First-principles data

r2SCAN, against HSE06's band edges predicts that magnesium at the gallium position (MgGa) in Ga1 Ge1 O3 (P3̄1m) has a defect's acceptor level, above the valence-band top of 0.85 eV, a defect's deepest level, from the nearer band edge of 0.85 eV, a peak of the defect's emission of 1.92 eV and a defect's classical barrier to capture of 0.80 eV.
r2SCAN+rVV10 predicts that Se5 Ti1 (Cmcm) has a formation energy of -0.65 eV per atom.
r2SCAN gives δ-LiV₂O₅ (Cmcm) a density of 3.16 g/cm³, an energy above competing phases of 37 meV/atom and a cohesive energy of 5.68 eV/atom.
r2SCAN predicts that KCo2Si2 (I4/mmm) has a volume of 18.4 Å³ per atom.
r2SCAN predicts that Co1 Cr1 P1 (Pnma) has a magnetic moment of 0.00 μB per atom.
r2SCAN+D4 gives Ag1 Bi4 Te7 (P3̄m1) a magnetic moment of 0.00 μB per atom.
r2SCAN+rVV10 gives Rb4Au6Se3S2 (P-62c) a shear modulus of 8 GPa and a Young's modulus of 21 GPa.
r2SCAN+rVV10 predicts that As1 In1 S4 (I4̄) has a magnetic moment of 0.00 μB per atom.
the study of a defect (r2SCAN, along one configuration coordinate) gives Ni on Cu's site in Cu6TaVS8 (P-4m2) a room-temperature width of the acceptor's emission band of 0.14 eV.
r2SCAN gives the (0001) facet of In1 S2 Sc1 (P6₃/mmc) an ionization energy of 4.72 eV.
r2SCAN predicts that the (01-12) surface of CaLa2SnO6 (R3) has a surface energy of 0.95 J/m².
RPBE gives the (011̄2) facet of Ba4 Ir2 O9 (P3̄m1) an adsorption energy of H by RPBE of -0.90 eV, an adsorption energy of CH3 by RPBE of 0.25 eV and an adsorption energy of H less that of CH3 by RPBE of -1.14 eV.